At the GGA-PBEsol level, rhombohedral VRuO₃ (space group R32, No. 155) shows a density of 6.864 g/cm³, a mean distance to the nearest neighbour of 1.964 Å, a lattice constant a of 4.654 Å, a lattice constant c of 15.48 Å and a mean distance from the Ru site to its 6 nearest neighbours of 2.037 Å.